First-principles data

HSEsol gives Ga2 Mg1 Te4 (space group P-42m) an onset of the high-absorption region (α ≥ 10/μm) of 2.427 eV, a reflectance at 589 nm of 27.90 %, a n(589 nm) of 3.210, an extinction coefficient at 589 nm of 0.293, a n(193 nm) of 1.857 and an extinction coefficient at 193 nm of 2.430.
r2SCAN meta-GGA gives Ba3 Mo1 O9 Y2 (space group P-3m1) a hole effective mass (harmonic mean over directions) of 1.289 m_0.